First-principles data

CuSnOF7 [P1] was studied in r²SCAN+rVV10, where its volumetric mass density equals 4.54 g cm⁻³, its cohesive energy equals 3.67 eV atom⁻¹ and its N(EF) equals 0.357 per eV per atom. Within r²SCAN+rVV10, monoclinic Sn2ZrO6 [P2_1/c] is found to have a volumetric mass density of 6.55 g cm⁻³, an E_hull (compound itself excluded from the hull) of 28 meV per atom and a cohesive energy of 5.88 eV atom⁻¹. Within r²SCAN+rVV10, orthorhombic GaPdS3 [Pnnm] is found to have a volumetric mass density of 4.12 g cm⁻³, an E_hull (compound itself excluded from the hull) of 50 meV per atom and a cohesive energy of 3.90 eV atom⁻¹. Within r²SCAN+U, rhombohedral Fe6Ni3TeO15 [R3c] is found to have an E_form of -1.52 eV atom⁻¹. rhombohedral Na3PbTi2C6N12 [R3] (double counting: fixed, bands: r2scan, kelvin: 600) was studied in r²SCAN+DMFT at 600 K with a fixed double counting, where its magnetic-ion contribution to the states at the poorer edge of the DMFT gap (0 if there is no gap or a wide band sets it) equals 0.00 %. Within r²SCAN+U, monoclinic Cu2Li2O3 [C2] is found to have a volumetric mass density of 4.66 g cm⁻³, an E_hull (compound itself excluded from the hull) of 42 meV per atom and a N(EF) of 0.05 per eV per atom. cubic Ga8GeAs6Te [F-43m] was studied in r²SCAN, where its volumetric mass density equals 5.30 g cm⁻³, its E_hull (compound itself excluded from the hull) equals 24 meV per atom and its cohesive energy equals 3.26 eV atom⁻¹. monoclinic MoIr2O7 [P2_1/c] was studied in r²SCAN+rVV10, where its V/N equals 11.4 A^3/atom. orthorhombic TiHf2N [Immm] was studied in PBEsol+DMFT at 600 K with a fixed double counting, where its magnetic-ion contribution to the states at the poorer edge of the DMFT gap (0 if there is no gap or a wide band sets it) equals 0.00 %. monoclinic FeMnF6 [P2/c] was studied in a test of r²SCAN+U's magnetic order (no splitting calculated), where its average altermagnetic spin splitting (HSE06) equals 0.000 eV. La2NiRuO6 [P21/c] was studied in r²SCANh, where its E_form equals -2.61 eV atom⁻¹. Within HSE06, double perovskite MoLa2LiO6 is found to have a computed band gap Eg of 1.64 eV. IrAsS3 [P63mc] was studied in r²SCAN+rVV10, where its net magnetization equals 0.00 Bohr magnetons per atom. Within r²SCAN, triclinic NbSiO4 [P1] is found to have a volumetric mass density of 3.69 g cm⁻³, an E_hull (compound itself excluded from the hull) of 40 meV per atom, a cohesive energy of 6.61 eV atom⁻¹ and a N(EF) of 0.05 per eV per atom. Within r²SCAN, orthorhombic Al4PtGe5 [Cmcm] (spin-unpolarized) is found to have an E_form of -0.23 eV atom⁻¹. Within r²SCAN+U+rVV10, monoclinic Cr5LiSi8O24 [C2] is found to have a modulus of rigidity of 74 GPa and a modulus of elasticity in tension of 191 GPa. Within HSE06, cubic Sb2O3 is found to have a computed band gap Eg of 4.34 eV. When it is measured, the band gap is 4.2 eV (senarmontite). Within r²SCAN+rVV10, monoclinic RuNb2MgSe6 [Pm] is found to have a V/N of 19.9 A^3/atom. trigonal AlScP [P3m1] was studied in r²SCAN+rVV10, where its E_form equals -0.70 eV atom⁻¹. Within r²SCAN+U, triclinic V4O5F7 [P1] is found to have a bulk modulus of 34 GPa. rhombohedral Al2Ge3N4 [R-3m] was studied in r²SCAN, where its volumetric mass density equals 4.97 g cm⁻³, its E_hull (compound itself excluded from the hull) equals 303 meV per atom, its cohesive energy equals 4.71 eV atom⁻¹ and its N(EF) equals 0.14 per eV per atom. triclinic Tl2Te3O7 [P-1] was studied in r²SCAN+rVV10, where its bulk modulus equals 31 GPa. Sr2Cu3O5 [Immm] was studied in r²SCAN+U, where its V/N equals 12.4 A^3/atom. hexagonal AlAgO2 [P6_3/mmc] was studied in r²SCAN, where its computed band gap Eg equals 1.90 eV. Measurements on AlAgO2 (β, cristobalite type) find a band gap of 2.83 eV. Within r²SCAN, Ba2Ag2WTe5 [R-3m] is found to have a volumetric mass density of 6.51 g cm⁻³, an E_hull (compound itself excluded from the hull) of 263 meV per atom, a cohesive energy of 3.58 eV atom⁻¹ and a N(EF) of 0.37 per eV per atom. triclinic Ti3SiO6 [P-1] was studied in r²SCAN+U, where its volumetric mass density equals 4.08 g cm⁻³ and its E_hull (compound itself excluded from the hull) equals 53 meV per atom. monoclinic AlMn2Ge2 [P2_1/m] was studied in r²SCAN, where its E_form equals -0.09 eV atom⁻¹. Within r²SCAN+U, rhombohedral CrFeO3 [R-3] is found to have a volumetric mass density of 5.21 g cm⁻³ and an E_hull (compound itself excluded from the hull) of 5 meV per atom. Measurements on CrFeO3 (R-3c) find a density of 5 g/cm³. Within r²SCAN, monoclinic In3TlS5 [P2_1/m] is found to have an energy released on O2 uptake of 3.98 eV per molecule and a relative mass taken up as O2 in the first step of 18.0 %. Within r²SCAN, the (100) surface plane of tetragonal TiO2 [P4_2/nmc] (remark: perhaps lowered by a distortion) is found to have a γ_surf of 0.89 J/m². When TiO2 (rutile, P42/mnm) is measured, the mean surface energy is 2.2 J/m² (anhydrous surface). triclinic NbO5P [P-1] was studied in DD-RSH-CAM with spin-orbit coupling, where its computed band gap Eg equals 6.28 eV. triclinic NbRhF8 [P-1] was studied in r²SCAN+rVV10, where its computed smallest valence-to-conduction band separation at the same k-point equals 1.65 eV.